DFT results

| Crystal | Space group | System | Functional | Mixing enthalpy ΔH_mix [meV atom⁻¹] | Regular-solution interaction parameter [eV per shared site] | Calculated density [g/cm3] | Relative volume deviation from Vegard's law [%] |
|---|---|---|---|---|---|---|---|
| TiPt0.75Ir2.25 | Pm-3m, cubic | chemically disordered alloy | r²SCAN | -17.4 | -0.123 | 18.04 | -0.3 |